When Rh2SrSi2 in I4/mmm, tetragonal is calculated with DFT-r2SCAN, the perceptual lightness L* is 71, the a* is 2, the b* coordinate in CIELAB colour space is 3 and the chroma C* is 4.

When CsAlCr2O8 in C2/m is calculated with r2SCAN shifted to the HSE06 gap, the refractive index nearly perpendicular to (100) at a wavelength of 589 nm is 2.00, the index of refraction for b-polarized light (589 nm) is 2.04 and the 589 nm refractive index for polarization 3° off the c-axis is 2.04.

We ran DFT-r2SCAN on BaGe2 (barium digermanide) in P4332, cubic and found that its energy spacing of the two uppermost valence bands is 0.46 eV.

We ran DFT-r2SCAN on Pt2La3Ge4 in C2/m, monoclinic and found that its average La Bader charge is 1.52 e, its average Pt Bader charge is -1.31 e and its average Ge Bader charge is -0.48 e.